First-principles data

At the DFT (r2SCAN) level, ZnFeLa2O6 in R-3, #148 (at 15 GPa) shows a net moment of 0.40 μB per atom.

At the hybrid DFT (HSE06) level, Mo3Ru3N4 in P4mm, #99 (on the lattice of Nb3Mo3N4) shows a net moment of 0.34 μB per atom.

According to DFT (PBEsol), Ni3Au2 in I4/mmm, #139 (at 3 GPa) has a net moment of 0.24 μB per atom.

According to DFT (PBEsol), CuVTa2 in P42/mmc, #131 has a net moment of 0.17 μB per atom.

According to MS1, InMn in P6/mmm, #191 (+2% uniaxial strain along [11-20], other dimensions held) has a net moment of 1.85 μB per atom.

At the DFT (LDA) level, CdFeBa2 in R3m, #160 shows a net moment of 0.00 μB per atom.

At the r2SCAN+SOC level, EuMn2Sb2 in P-3m1 (remark: not the ground state) shows a net moment of 3.09 μB per atom.

According to LMBJ, NaMnCl3 (sodium manganese trichloride) in R-3, #148 has a net moment of 1.00 μB per atom.

According to WC, NiFe2 in Cmmm, #65 has a net moment of 1.86 μB per atom.

According to TASK, MoNaCsCl6 in P312, #149 (+2.4% biaxial strain in the (0001) plane) has a net moment of 0.22 μB per atom.

According to DFT (r2SCAN), VMgO2 in C2/m, #12 has a net moment of 0.00 μB per atom.

According to SCAN+rVV10, Zn3V in P63/mmc, #194 has a net moment of 0.31 μB per atom.

At the BEEF-vdW level, Ni2TaMg in Fm-3m, #225 (on the lattice of MgTaRu2) shows a net moment of 0.00 μB per atom.

According to r2SCAN+SOC, MgPrZn in P-62m has a net moment of 0.92 μB per atom.

At the DFT (r2SCAN) level, CoMoNb2 in P4/mmm, #123 (+2.4% uniaxial strain along [001]) shows a net moment of 0.34 μB per atom.

At the DFT (PBEsol) level, BaCa2FeO5 in Immm (remark: doubtful: the k-mesh, or the interpolation on it, may be too coarse) shows a net moment of 0.31 μB per atom.

At the PBEsol+SOC level, Ce2Zn2Al4SiGe in Amm2 shows a net moment of 0.07 μB per atom.

At the vdW-DF-cx+U level, MnS (manganous sulfide) in I-4m2, #119 shows a net moment of 0.00 μB per atom.

At the DFT (PBEsol) level, GaFe3Si2 in P6/mmm, #191 (-1.6% biaxial strain in the (0001) plane) shows a net moment of 0.00 μB per atom.

According to mBEEF, CaVNiSb2 in F222 has a net moment of 0.38 μB per atom.

At the optB88-vdW level, CoK2F2Br2 in C2/m, #12 (+2% biaxial strain in the (001) plane) shows a net moment of 0.43 μB per atom.

At the WC level, IrV in Pm-3m, #221 shows a net moment of 0.75 μB per atom.

At the WC level, PtCo3Sc2 in R-3m, #166 shows a net moment of 0.50 μB per atom.

At the DFT (PBEsol) level, FePd2Cu in P4/mmm (+1.5% uniaxial strain along [001], other dimensions held) shows a net moment of 0.87 μB per atom.